At the rev-vdW-DF2 level, CH2CCHC(CH)O adsorbed on Al/Ru-terminated RuAl(110) (remark: this method missed its lab check) shows a formation energy (against CH4(g), H2O(g) and H2(g)) of 5.17 eV.

At the HISS level, O_i close to the Si(110)–SiO₂ boundary (0.9 Å into the amorphous SiO2 from interface 2, bonded to 2 Si at charge 0, Fermi level at the VBM of Si, against O2 molecules) (remark: one site in one model; the defect moves or rebonds away from this site; not checked against measurements) shows a formation energy (charge 0) of -3.97 eV.

According to optB88-vdW//rev-vdW-DF2, CH3CC adsorbed on Al-terminated NiAl(100) (remark: the same calculation in rev-vdW-DF2 missed its lab check) has a formation energy (against CH4(g) and H2(g)) of 2.79 eV.

According to r²SCAN, the N dopant at the O site of amorphous Ga-Zn-O with cation ratio Ga:Zn = 2:1 (at an O site originally bonded to Ga at 1.82 Å, Ga at 1.95 Å, Zn at 1.98 Å, Fermi level at the conduction band minimum, against ½N2 and ½O2) (remark: a learned potential made the glass; not checked against measurements, and a related check on crystals missed; one site in one model) has a formation energy (charge +1) of 5.07 eV and a formation energy (charge -1) of 3.85 eV.

According to HSE, the arsenic vacancy near the interface between Al₂O₃ and In-terminated InAs(001) (8.2 Å into the InAs from interface 2, the lower cation-terminated (001) face of InAs against Al2O3, at a site bonded to 4 In, Fermi level at the VBM of InAs, against grey As) (remark: one site in one model; not checked against measurements) has a formation energy (charge +3) of 2.17 eV, a formation energy (charge +2) of 2.46 eV, a formation energy (charge +1) of 2.15 eV, a formation energy (charge 0) of 2.89 eV and a formation energy (charge -1) of 3.42 eV.

According to optB88-vdW//rev-vdW-DF2, TaCp2N adsorbed on N-terminated ε-TaN(10-11) (remark: the same calculation in rev-vdW-DF2 missed its lab check; an adsorbate's ring lies on the surface, and has nearly left its metal) has a formation energy (against Ta(s), CH4(g), NH3(g) and H2(g)) of 6.74 eV.

According to optB88-vdW//rev-vdW-DF2, BH₂ adsorbed on Ir(111) precovered with 2.5 Me-amd per nm² (1.61 nm² cell, Me-amd: N,N'-dimethylacetamidinate) (remark: the same calculation in rev-vdW-DF2 missed its lab check on clean surfaces) has a formation energy (against BH3(g) and H2(g)) of -1.86 eV.

According to HISS, V_O near the a-HfO₂/1L-MoS₂ interface (1.6 Å into the amorphous HfO2 from interface 2, at a site bonded to 3 Hf, Fermi level at the VBM of monolayer MoS2, against O2 molecules) (remark: one site in one model; the defect moves or rebonds away from this site; not converged with the cell's size; a lower structure may be missing; not checked against measurements) has a formation energy (charge +2) of -1.61 eV.

According to HISS, V_C near the SiO₂/4H-SiC(112̄0) interface (0.7 Å into the 4H-SiC from interface 1, at a site bonded to 4 Si, Fermi level at the VBM of 4H-SiC, against graphite) (remark: one site in one model; includes a wider rearrangement of the stack; not checked against measurements) has a formation energy (charge +1) of 0.89 eV, a formation energy (charge -1) of 6.10 eV and a formation energy (charge -2) of 9.55 eV.

At the optB88-vdW//rev-vdW-DF2 level, hydrogen adatom on Si-terminated IrSi(011) (lattice axes b < a < c) bearing 8.9 preadsorbed Cl atoms per square nanometre (1.57 nm² cell) (remark: the same calculation in rev-vdW-DF2 missed its lab check on clean surfaces) shows a formation energy (against H2(g)) of -0.43 eV and a change in adsorption energy from the clean surface (positive if weaker) of -0.14 eV.

At the RPBE//rev-vdW-DF2 level, the SiHI₂ adsorbate on the silicon-terminated (111) face of C54-structured TiSi₂ already covered by 8.8 additional silicon atoms per square nanometer (1.36 nm² cell) (remark: the same calculation in rev-vdW-DF2 missed its lab check on clean surfaces) shows a formation energy (against HI(g), SiH4(g) and H2(g)) of -1.39 eV and a change in adsorption energy from the clean surface (positive if weaker) of 0.08 eV.

According to RPBE//rev-vdW-DF2, CH₃C(CH)O adsorbate on Al/Cu-terminated η2-CuAl(001) slab (axes b < c < a) (remark: the same calculation in rev-vdW-DF2 missed its lab check) has a formation energy (against CH4(g), H2O(g) and H2(g)) of 2.69 eV.

According to optB88-vdW//rev-vdW-DF2, HCO on PF₃-precovered Rh(111) (3.0 PF₃/nm²) (1.01 nm² cell) (remark: the same calculation in rev-vdW-DF2 missed its lab check on clean surfaces) has a formation energy (against CH4(g), H2O(g) and H2(g)) of 1.14 eV.

According to HSE, N on O's site near the interface of SiO2 on the polar faces of GaN (2.6 Å into the amorphous SiO2 from interface 2, the N face, (000-1), of GaN against SiO2, at a site bonded to 2 Si, Fermi level at the VBM of GaN, against N2 molecules and O2 molecules) (remark: one site in one model; includes a wider rearrangement of the stack; not converged with the cell's size; not checked against measurements) has a formation energy (charge +2) of 3.04 eV.

At the r²SCAN level, an H interstitial near where Al₂SiO₅ meets the (0001) face of GaN (5.1 Å into the GaN from interface 2, the N face, (000-1), of GaN against Al2SiO5, bonded to 1 N at charge +1, bonded to 3 Ga at charge -1, Fermi level at the VBM of GaN, against H2 molecules) (remark: one site in one model; not checked against measurements) shows a formation energy (charge +1) of -0.80 eV, a formation energy (charge 0) of 2.91 eV and a formation energy (charge -1) of 4.36 eV.

According to HSE06 (relaxed in HSE06), fluorine interstitial defect in a-In-Ga-O, In/Ga = 1/5 (at a site where it rests at charge -1 as a fluoride ion, with F bonded to Ga at 2.08 Å, Ga at 2.09 Å, Fermi level at the conduction band minimum, against ½F2) (remark: a learned potential made the glass; not checked against measurements; one site in one model; includes a lasting rearrangement of the glass) has a formation energy (charge -1) of -3.44 eV.